{"compound": "cleavage of CO2* into CO* and O* on Rh(211) with 9.4 CO per nm² preadsorbed", "system": "simulation cell of 1.07 nm² in the surface plane", "method": "harmonic transition-state theory on r2SCAN+rVV10//rev-vdW-DF2", "remark": "the same calculation in rev-vdW-DF2 missed its lab check on clean surfaces' barriers; the slab's lower magnetic state isn't used", "base-10 logarithm of the forward reaction rate constant in s⁻¹ at 200 °C": -1.5, "base-10 logarithm of the forward reaction rate constant in s⁻¹ at 300 °C": 0.7, "base-10 logarithm of the forward reaction rate constant in s⁻¹ at 400 °C": 2.2, "log10 of the backward rate constant in site⁻¹ s⁻¹ at 300 °C and unit coverages": 3.7, "log10 of the unblocked reaction probability per gas-surface encounter at 300 °C (no blocking by the layer)": -11.4}
{"compound": "the reaction Ru(dmbd)(CO)3* → Ru(CH3C(CH2)C(CH2)CH2)(CO)3* + H* on Ru(10-15) precovered with 5.9 CO per nm²", "system": "1.69 nm² cell, dmbd: 2,3-dimethylbutadiene", "method": "harmonic transition-state theory on optB88-vdW//rev-vdW-DF2", "remark": "the same calculation in rev-vdW-DF2 missed its lab check on clean surfaces' barriers; may be too fast, as any rise to the separated fragments isn't counted", "base-10 logarithm of the forward reaction rate constant in s⁻¹ at 200 °C": 9.5, "base-10 logarithm of the forward reaction rate constant in s⁻¹ at 300 °C": 10.0, "base-10 logarithm of the forward reaction rate constant in s⁻¹ at 400 °C": 10.4}
{"compound": "CH2CHCH* + O* → CHCHCH* + OH* on Ir(100)", "method": "harmonic transition-state theory on optB88-vdW//rev-vdW-DF2", "remark": "the same calculation in rev-vdW-DF2 missed its lab check on barriers", "200 °C forward rate constant per site at unit coverages, log10(k/s⁻¹)": 2.9, "300 °C forward rate constant per site at unit coverages, log10(k/s⁻¹)": 4.7, "400 °C forward rate constant per site at unit coverages, log10(k/s⁻¹)": 6.0, "log10 of the backward rate constant in site⁻¹ s⁻¹ at 300 °C and unit coverages": -0.1}
{"compound": "the reaction CH3CH2I* → CH3CHI* + H* on Mo(110) precovered with 1.8 CH2CHCHCH2 per nm²", "system": "1.12 nm² cell", "method": "harmonic transition-state theory on r2SCAN+rVV10//rev-vdW-DF2", "remark": "the same calculation in rev-vdW-DF2 missed its lab check on clean surfaces' barriers; the layer has a lower arrangement that the search missed; only an estimate, as no saddle converged; may be too fast, as any rise to the separated fragments isn't counted; a reactant or product has no intact minimum; further bonds break past the saddle", "base-10 logarithm of the forward reaction rate constant in s⁻¹ at 200 °C": 12.2, "base-10 logarithm of the forward reaction rate constant in s⁻¹ at 300 °C": 12.3, "base-10 logarithm of the forward reaction rate constant in s⁻¹ at 400 °C": 12.4}